With PBEsol on HSE06 geometries, we obtain for Hf on Ga's site next to interstitial O in beta-Ga2O3 in C2/m (charge 0, spin 1/2, on the Ga site with 6 O at a mean 2.00 Å, about C1 symmetry, nucleus: Ga with 4 O at 1.83 to 1.89 Å, 2.37 Å from the atom with the most spin) (remark: this charge is never the stable one; the isotropic part lacks core polarization) an isotropic ⁶⁹Ga hyperfine coupling a of -31.7 MHz and an axial ⁶⁹Ga hyperfine coupling b (A∥ = a + 2b) of -0.55 MHz.
Calculations on interstitial Ti in zinc-blende GaAs in F-43m (charge +1, spin 3/2, about Td symmetry, nucleus: Ga with 4 As at 2.45 to 2.46 Å, 6.21 Å from the atom with the most spin, mean of 12 alike) with r2SCAN on HSE06 geometries (remark: the isotropic part lacks core polarization; in a test radical the isotropic part was over 25% off the all-electron value) yield an isotropic ⁶⁹Ga hyperfine coupling a of 3.21 MHz and an axial ⁶⁹Ga hyperfine coupling b (A∥ = a + 2b) of 0.13 MHz.
Calculations on a N_{i}-Mn_{Ga} pair in wurtzite GaN in P6_3mc (charge -1, spin 2, about Cs symmetry, nucleus: Ga with 4 N at 1.92 to 1.96 Å, 3.19 Å from the atom with the most spin, mean of 2 alike) with HSE06 (remark: the isotropic part lacks core polarization) yield an isotropic ⁶⁹Ga hyperfine coupling a of 11.4 MHz and an axial ⁶⁹Ga hyperfine coupling b (A∥ = a + 2b) of 0.77 MHz.